First-principles data

| Formula | System | Method | Remark | O K-edge absorption onset shift relative to the same atom without the defect [eV] | O K-edge XAS centroid shift vs. the same atom in the defect-free structure [eV] |
|---|---|---|---|---|---|
| amorphous Ga-Zn-O with Ga:Zn = 5:1 | O atom (neighbours Ga at 1.84 Å (which has 4 O), Ga at 2.01 Å (4 O), Zn at 2.05 Å (5 O), Ga at 2.23 Å (5 O); 2.58 Å from the defect) at an O vacancy (charge +2; the missing O was bonded to 3 Ga; nearest metals Ga at 2.1 Å, Ga at 2.6 Å, Ga at 2.7 Å, Ga at 2.9 Å and Ga at 3.8 Å) | r²SCAN with half a core hole | such values missed their lab check; a learned potential made the glass; includes a lasting rearrangement of the glass | -0.72 | -0.49 |